Computed values

Within PW91, LiNa$_2$N$_3$C$_3$O$_3$ (Cm, monoclinic) is found to have a harmonic average of the effective mass of holes over crystal directions of 2.564 m_e. The (110) facet of Fe (Fm$\bar{3}$m, cubic) (3.6 Å thick layer) was studied in DFT-PBEsol (remark: doubtful), where its work function Φ equals 4.57 eV. As measured, Fe (phase not stated) has a work function of 4.5 eV (single crystal, (110) face, stepped surface). ordered Ge$_{0.7}$Si$_{0.3}$ (Cm, monoclinic) was studied in DFT-PBE, where its lattice parameter a equals 6.946 Å, its b lattice parameter equals 4.010 Å and its length of lattice vector c equals 16.53 Å. Within DFT-PBE, a neutral Ir vacancy in IrO2 (P42/mnm) (24-atom cell) is found to have a density of states N(E) averaged over approximately E$_F$ ± 0.4 eV of 0.536 states/eV per atom. A sheet of Ti$_3$TeS$_2$Se$_3$ was studied in PET-OMat-S (machine-learned potential) (remark: doubtful: the cell and its end members may not have kept one structure), where its mixing enthalpy ΔH$_{mix}$ with respect to TiSSe and TiTeSe in the same 2D structure equals 6.886 meV atom⁻¹. Within PBE0, the neutral Si vacancy (VSi) (site 1 of 5) in SnSi$_5$C$_6$ (P3m1, trigonal) (36-atom supercell) (remark: doubtful: the moment doesn't fit the electron count, so bands are partly filled on this k-mesh) is found to have a computed largest E$_g$ near the Fermi energy of 0.376 eV, a computed E$_{gap}$ (HOMO-LUMO) of 0.000 eV, a total spin moment per cell of 1.111 μB and a max. atomic spin moment m$_s$ of 0.372 μB. Within DFT-r2SCAN, the (110) facet of Ge (Ia$\bar{3}$, cubic) (9.8 Å slab, dangling bonds saturated with H) is found to have a z$_{max}$ − z$_{min}$ of the non-H nuclei in the slab of 9.468 Å and a minimum interatomic distance excluding H atoms of 2.397 Å. A neutral Si vacancy (site 9 of 11) in GeSi11 (Cm) (36-atom cell, Ge-rich) was studied in DFT (LDA) (remark: doubtful: it includes the strain energy of another functional's geometry), where its defect formation enthalpy ΔH$_f$ equals 3.29 eV. A Mg substitutional on Ag (MgAg) (site 1 of 2) in Ag$_2$O (Cmme, orthorhombic) (doped at 1 in 16, biaxially strained by +1.6% in the (110) plane) was studied in DFT (LDA) (remark: doubtful: it includes the strain energy of another functional's geometry), where its substitution energy E$_{sub}$ equals -3.05 eV. Within DFT-PBEsol, the (100) facet of SnZrTe (P4/nmm, tetragonal) (10.3 Å thick layer) is found to have a computed electronic band gap of 0.00 eV. Within DFT-PBE, the (11$\bar{2}$0) facet of AlGaInAs$_3$ (P3m1, trigonal) (6.2 Å thick layer) is found to have an electron affinity χ of 4.66 eV. Within DFT-PBEsol, the (110) facet of IrRuGeSi (P4mm, tetragonal) (10.3 Å thick layer) is found to have a density of states N(E) averaged over approximately E$_F$ ± 0.2 eV of 0.506 states/eV per atom. A (110) film of SnTiS$_4$ (around 8 Å in thickness, indices relative to the ordered structure's axes, outermost S exchanged for Se) was studied in DFT-HSE06, where its electron affinity χ equals 5.23 eV. Within DFT-r2SCAN, the (11$\bar{2}$0) facet of Si$_2$CGe (P3m1, trigonal) (8.6 Å thick layer) is found to have a VBM depth below vacuum of 4.80 eV. Within DFT-PBEsol, In$_3$AsP$_2$ (Cc, monoclinic) is found to have an incompressibility of 63 GPa. The (100) facet of Ga$_2$InAs$_3$ (Imm2, orthorhombic) (4.1 Å thick layer) was studied in DFT (LDA), where its VBM depth below vacuum equals 5.36 eV. cubic MoNa$_2$O$_4$ was studied in TPSS, where its computed largest E$_g$ near the Fermi energy equals 4.581 eV and its computed E$_{gap}$ (HOMO-LUMO) equals 4.581 eV. Experimentally, MoNa2O4 (Fd-3m) has an optical gap of 4.57 eV (absorption edge from [F(R)hv]^2 plot, UV-Vis diffuse reflectance). The (110) facet of AlN (Fm$\bar{3}$m, cubic) (15.7 Å thick layer) was studied in LAK, where its electron affinity χ equals 2.98 eV. When AlN (wurtzite, P63mc) is measured, the electron affinity is 1.9 eV (298 K). The (001) surface of Al4GeO8 (C2/m) (7.6 Å film) was studied in HSE06@PBE, where its computed smallest valence-to-conduction band gap at the same k-point equals 3.702 eV. Within revTPSS, the (010) facet of ordered In$_{0.25}$Ga$_{0.75}$As (Cm, monoclinic) (6.2 Å thick layer) (remark: doubtful: it includes the strain energy of another functional's geometry) is found to have a surface energy γ of 0.50 J/m^2. ScAlO3 (R3c) was studied in optB86b-vdW (remark: doubtful: it includes the strain energy of another functional's geometry), where its E$_f$ equals -3.50 eV atom⁻¹. A neutral Se antisite on the Sn site (SeSn) (next to 6 Se) in MoSnS$_2$Se$_2$ (P3m1, trigonal) (36-site supercell, all Δμ = 0 relative to the elemental phases) was studied in PET-MAD-S 1.6 (machine-learned potential) (remark: doubtful: it includes the strain energy of another functional's geometry), where its defect formation enthalpy ΔH$_f$ equals 1.14 eV. The neutral Ge vacancy (VGe) (site 1 of 2) in ordered Ge$_{2.5}$Si$_{0.5}$N$_4$ (I$\bar{4}$, tetragonal) (28-site supercell, all Δμ = 0 relative to the elemental phases) was studied in SevenNet-0 (machine-learned potential), where its defect formation enthalpy ΔH$_f$ equals 8.31 eV. Within PBE0@PBE, the (001) surface of HfOS (P213) (8.4 Å film) is found to have an electron affinity χ of 2.10 eV.